Computed values

Formula & System & Method & Remark & Transition level above valence band of amorphous InGaZn4O7 (+4/+3) [eV] & Transition level above valence band of amorphous InGaZn4O7 (+2/+1) [eV] \\
\hline
O vacancy with added N near the amorphous HfO$_2$/amorphous InGaZn$_4$O$_7$ interface & 0.9 Å into the amorphous InGaZn4O7 from interface 2 & TASK & one site in one model; a metastable level in HSE06; the glass itself may hold the carrier; includes a wider rearrangement of the stack; the same calculation in HSE06 missed its lab check & 1.40 & 1.53 \\